Simulation summary

At the rev-vdW-DF2 level, *MoOCl → *MoO + *Cl over Mo(321) shows a stretched Mo-Cl bond length in the TS geometry (bond breaking) of 2.94 Å, a rigid-slab imaginary frequency at the first-order saddle point, given as a positive number of 98 1/cm, a net Bader charge on the adsorbate in the activated complex of -1.31 e and a ZPE correction to the forward barrier of -0.01 eV.
According to rev-vdW-DF2, the elementary step MoO(NH₃)Cl* → MoO(NH₃)* + Cl* on β-Mo₂N(001) (Mo/N termination) has a stretched Mo-Cl bond length in the TS geometry (bond breaking) of 3.36 Å, a rigid-slab imaginary frequency at the first-order saddle point, given as a positive number of 72 1/cm, a net Bader charge on the adsorbate in the activated complex of -0.73 e and a ZPE correction to the forward barrier of -0.03 eV.